First-principles data

Compound & Space group & Theory & Hole self-trapping energy [eV] & Depth of the self-trapped hole's level [eV] \\
\hline
orthorhombic sodium disilicate & Ccc2, orthorhombic & r2SCAN+rVV10 & 1.09 & 2.59 \\